First-principles data

When GaN (wurtzite), Fe content 25% of cation sites (fully relaxed, single Ga36Fe12N48 SQS) is calculated with r2SCAN+rVV10 (remark: not checked against measurements; the gap is narrow, which makes responses unsure; an electronic state is unsure), the electromechanical coupling kt² is 1.6 %. When Al-doped 4H-SiC (P6₃mc, 1.3×10²¹ cm⁻³, 2.78% of C sites substituted) (ordered array of neutral impurities on quasi-cubic (k) sites, 4 nearest-neighbor Si, pure host's r2SCAN lattice, local symmetry 3m, spin-orbit coupling neglected) is calculated with TASK on r2SCAN geometries (remark: not checked against measurements; another form is close in energy, and other methods may prefer it), the magnetic moment per dopant is 1 μB, the magnetic moment on Al is 0.15 μB and the magnetic moment on Al's neighbors is 0.21 μB. We ran r2SCAN+rVV10 on the reaction AsH3(g) + H* → AsH2* + H2(g) (exchange with a surface group; the two bonds swap partners) at a surface Ge atom next to Ge on hydrogen-passivated silicon (001) surface with 2×1 periodicity (2.36 nm² surface cell) and found that its zero-point correction to the activation barrier (from the adsorbed state) is -0.06 eV, its zero-point correction to the transition-state energy (relative to the separated reactants) is -0.03 eV, its zero-point correction to the adsorption energy before reaction is 0.03 eV and its zero-point correction to the reaction energy (from the separated reactants to the separated products) is -0.09 eV. We ran r2SCAN+rVV10 on bis(tert-butylimido)bis(dimethylamido)molybdenum adsorbed on a full inhibitor layer of acetylacetone (enol) (bound by Hacac → C5H7O2* + ½ H2; 3.4 per nm²), less one molecule per cell, on clean TiN(100) surface (1.78 nm² supercell) and found that its shortest distance from the molecule's H to the surface's Ti is 2.97 Å, its height of the precursor's Mo above the undisturbed layer's top heavy atom is 2.1 Å and its net Bader charge of the adsorbed molecule is 0.01 e.